Fe3Al (space group Fm-3m), -3.6% uniaxial strain along [111] by r2SCAN -> magnetization M 1.82 μB per atom [lab value: unstrained Fe3Al (Fm-3m): saturation moment per atom = 1.3 μB]
PtCuF4 (space group C2/m), on the lattice of PtAgF4 by HSE06 -> magnetization M 0.17 μB per atom